First-principles data

| compound | symmetry | case | method | atomic volume [Å³ per atom] |
|---|---|---|---|---|
| CAuClSe | Cmcm | -1% biaxial strain in the (010) plane | HSE06+D3 | 29 |
| silver indium gallium selenide Ag2InGaSe4 | I-4 | - | SOGGA | 26 |
| Zr-Pt-Ag compound ZrPt6Ag | Cmmm | P4/mmm order | r²SCAN | 16 |
| LaKSSe | R3m | - | GGA-PBEsol | 30 |
| SnGe3Si10 | R3m | +1% biaxial strain in the (0001) plane | PET-OMat-S (machine-learned potential) | 22 |
| Ni3P-type Ta3Ge | - | - | r²SCAN | 17 |
| ZnCu2Sr2O2Se2 | I4/mmm | - | LDA | 16 |
| hafnium titanium boride HfTi2B4 | Immm | - | HSE | 10 |
| Ga2InBSb4 | R3m | - | HSE | 28 |
| Pt-Ni-Au compound Pt5Ni4Au | P4/mmm | - | GGA-PBEsol | 13 |
| Mn-Fe-Ni compound MnFe5Ni2 | I4/mmm | - | MEAM (force field) | 12 |
| Sn2Ge3Se2Te3 | Imm2 | - | GGA-PBEsol | 26 |
| GaAlP2Te4Se4 | P1 | +0.5% uniaxial strain along [100] | HSE | 31 |
| silver manganese vanadium sulfide Ag3Mn3VS8 | R-3m | - | r²SCAN | 18 |
| cesium scandium iodide Cs2ScI5 | P4/mmm | - | MS0 | 52 |
| Pt-Zn-Sn compound Pt2ZnSn4 | R-3m | - | GGA-PBEsol | 21 |